reaction Ni(iPr-dad)2(g) + AlH3(N(CH3)3)(g) → NiAl(s) + 2 iPr-dad(g) + N(CH3)3(g) + 3/2 H2(g), iPr-dad: 1,4-diisopropyl-1,4-diazabutadiene
functional: rev-vdW-DF2
remark: this method missed its lab check, putting depositions too far uphill
electronic reaction energy: -0.46 eV
reaction free energy with each gas at 1 bar (200 °C): -2.51 eV
reaction free energy with each gas at 1 bar (300 °C): -2.90 eV
reaction free energy with each gas at 1 bar (400 °C): -3.30 eV

reaction Ru(tmm)(CO)3(g) + 26/9 O3(g) → Ru(s) + 4 CO2(g) + 3 CO(g) + 7/3 H2(g) + 2/3 H2O(g), tmm: trimethylenemethane
functional: r2SCAN+rVV10//rev-vdW-DF2
remark: this method missed its lab check, putting depositions too far uphill
electronic reaction energy: -19.77 eV
reaction free energy with each gas at 1 bar (200 °C): -24.10 eV
reaction free energy with each gas at 1 bar (300 °C): -24.91 eV
reaction free energy with each gas at 1 bar (400 °C): -25.71 eV

reaction HfI4(g) + 4 SiH3Cl(g) → HfSi2(s) + 2 SiCl2(g) + 6 H2(g) + 4 I(g)
functional: RPBE//rev-vdW-DF2
remark: this method missed its lab check, putting depositions too far uphill
electronic reaction energy: 10.07 eV
reaction free energy with each gas at 1 bar (200 °C): 6.24 eV
reaction free energy with each gas at 1 bar (300 °C): 5.49 eV
reaction free energy with each gas at 1 bar (400 °C): 4.74 eV

reaction Zn(C2H5)2(g) + 1/2 [NiCl2]2(g) → Ni(s) + ZnCl2(g) + C2H4(g) + C2H6(g)
functional: optB88-vdW//rev-vdW-DF2
remark: this method missed its lab check, putting depositions too far uphill
electronic reaction energy: -2.30 eV
reaction free energy with each gas at 1 bar (200 °C): -3.06 eV
reaction free energy with each gas at 1 bar (300 °C): -3.21 eV
reaction free energy with each gas at 1 bar (400 °C): -3.36 eV

formation of W(s), SiCl2(g), 2 SiO(g) and 6 H2(g) from WO2Cl2(g) and 3 SiH4(g)
functional: optB88-vdW//rev-vdW-DF2
remark: this method missed its lab check, putting depositions too far uphill
electronic reaction energy: 3.35 eV
reaction free energy with each gas at 1 bar (200 °C): 0.09 eV
reaction free energy with each gas at 1 bar (300 °C): -0.53 eV
reaction free energy with each gas at 1 bar (400 °C): -1.16 eV

reaction 2 Co(iPr-amd)2(g) + SiCl4(g) → Co2Si(s) + 4 CH3CH(CH3)NC(CH3)NC(CH3)CH3(g) + 4 HCl(g), iPr-amd: N,N'-diisopropylacetamidinate
functional: r2SCAN+rVV10//rev-vdW-DF2
remark: this method missed its lab check, putting depositions too far uphill
electronic reaction energy: 4.73 eV
reaction free energy with each gas at 1 bar (200 °C): -0.03 eV
reaction free energy with each gas at 1 bar (300 °C): -0.89 eV
reaction free energy with each gas at 1 bar (400 °C): -1.75 eV

reaction Pt(CH3)3Cp(g) → Pt(s) + 9/2 C(s) + 7/2 CH4(g)
functional: RPBE//rev-vdW-DF2
remark: this method missed its lab check, putting depositions too far uphill
electronic reaction energy: -4.32 eV
reaction free energy with each gas at 1 bar (200 °C): -5.64 eV
reaction free energy with each gas at 1 bar (300 °C): -5.89 eV
reaction free energy with each gas at 1 bar (400 °C): -6.12 eV

formation of solid Ti5Si4 via 5 Ti(N(CH3)2)4(g) + 2 Si2Cl6(g) → Ti5Si4(s) + 20 CH3NCH2(g) + 4 H2(g) + 12 HCl(g)
functional: optB88-vdW//rev-vdW-DF2
remark: this method missed its lab check, putting depositions too far uphill
electronic reaction energy: 36.14 eV
reaction free energy with each gas at 1 bar (200 °C): 13.00 eV
reaction free energy with each gas at 1 bar (300 °C): 8.88 eV
reaction free energy with each gas at 1 bar (400 °C): 4.76 eV

the reaction Pt(CH3)2(cod)(g) + 20 N2O(g) → Pt(s) + 10 CO2(g) + 9 H2(g) + 20 N2(g), cod: 1,5-cyclooctadiene
functional: rev-vdW-DF2
remark: this method missed its lab check, putting depositions too far uphill
electronic reaction energy: -44.12 eV
reaction free energy with each gas at 1 bar (200 °C): -58.53 eV
reaction free energy with each gas at 1 bar (300 °C): -61.00 eV
reaction free energy with each gas at 1 bar (400 °C): -63.54 eV

the reaction Cu(hfac)(vtms)(g) + 11/6 [AlH(CH3)2]3(g) → CuAl2(s) + AlH2(hfac)(g) + 5/2 Al(CH3)3(g) + vtms(g) + 7/2 CH4(g), hfac: hexafluoroacetylacetonate, vtms: vinyltrimethylsilane, SiC5H12
functional: RPBE//rev-vdW-DF2
remark: this method missed its lab check, putting depositions too far uphill
electronic reaction energy: -2.23 eV
reaction free energy with each gas at 1 bar (200 °C): -5.54 eV
reaction free energy with each gas at 1 bar (300 °C): -6.22 eV
reaction free energy with each gas at 1 bar (400 °C): -6.88 eV

the reaction Co(iPr-dad)2(g) + 2 SiH4(g) → CoSi2(s) + 4 CH3CCH(g) + 4 HCN(g) + 10 H2(g), iPr-dad: 1,4-diisopropyl-1,4-diazabutadiene
functional: rev-vdW-DF2
remark: this method missed its lab check, putting depositions too far uphill
electronic reaction energy: 14.36 eV
reaction free energy with each gas at 1 bar (200 °C): 1.81 eV
reaction free energy with each gas at 1 bar (300 °C): -0.37 eV
reaction free energy with each gas at 1 bar (400 °C): -2.56 eV

the reaction Co(acac)3(g) + 3/2 Al(CH3)2Cl(g) → CoAl(s) + 1/2 AlCl3(g) + 9/2 C2H4(g) + 6 CO(g) + 3 CH4(g), acac: acetylacetonate
functional: optB88-vdW//rev-vdW-DF2
remark: this method missed its lab check, putting depositions too far uphill
electronic reaction energy: 8.14 eV
reaction free energy with each gas at 1 bar (200 °C): -0.91 eV
reaction free energy with each gas at 1 bar (300 °C): -2.61 eV
reaction free energy with each gas at 1 bar (400 °C): -4.28 eV